Simulation summary

At the r²SCAN+rVV10 level, rhombohedral CoGeTe$_3$ in R$\bar{3}$ shows an absolute value of the nuclear quadrupole coupling constant of germanium of 33.8 MHz, a highest ν$_{NQR}$(Ge) of 5.63 MHz, a main component V$_{zz}$ of the EFG tensor at Te of 37.7 ×10²¹ V/m² and an asymmetry parameter of the electric field gradient at Te of 0.47.
At the r2SCAN meta-GGA level, BaMgGa2Al in I-4m2 shows an absolute value of the nuclear quadrupole coupling constant of magnesium of 5.27 MHz, a highest ν$_{NQR}$(Mg) of 1.58 MHz, a main component V$_{zz}$ of the EFG tensor at Ga of -2.30 ×10²¹ V/m², an asymmetry parameter of the electric field gradient at Ga of 0.05, an absolute value of the nuclear quadrupole coupling constant of gallium of 9.51 MHz and a highest ν$_{NQR}$(Ga) of 4.76 MHz.
According to r2SCAN meta-GGA, monoclinic Rb$_2$(AsF$_6$)F$_2$ in C2/m has an absolute value of the nuclear quadrupole coupling constant of arsenic of 17.0 MHz and a highest ν$_{NQR}$(As) of 8.52 MHz.
At the r²SCAN+rVV10 level, CuH10C10P2O2I in C2 shows an absolute value of the nuclear quadrupole coupling constant of iodine of 245 MHz and a highest ν$_{NQR}$(I) of 69.9 MHz.
At the r²SCAN+U level, monoclinic RbLiUBr$_5$ in C2/c shows an absolute value of the nuclear quadrupole coupling constant of lithium of 0.022 MHz and a highest ν$_{NQR}$(Li) of 0.012 MHz.
According to r2SCAN meta-GGA, cubic Sr$_{12}$Ga$_6$Sn in Im$\bar{3}$ has an absolute value of the nuclear quadrupole coupling constant of gallium of 22.8 MHz, a highest ν$_{NQR}$(Ga) of 11.6 MHz and a main component V$_{zz}$ of the EFG tensor at Sn of 0.00 ×10²¹ V/m².
At the r2SCAN meta-GGA level, orthorhombic La$_5$PdGe$_2$ in Pbam shows an absolute value of the nuclear quadrupole coupling constant of germanium of 16.1 MHz and a highest ν$_{NQR}$(Ge) of 2.46 MHz.
At the r2SCAN meta-GGA level, tetragonal LaCeCu$_2$O$_2$Se$_2$ in P4mm shows an absolute value of the nuclear quadrupole coupling constant of copper of 1.65 MHz, a highest ν$_{NQR}$(Cu) of 0.828 MHz, a main component V$_{zz}$ of the EFG tensor at O of 0.71 ×10²¹ V/m², an asymmetry parameter of the electric field gradient at O of 0.24, an absolute value of the nuclear quadrupole coupling constant of oxygen of 0.440 MHz and a highest ν$_{NQR}$(O) of 0.131 MHz.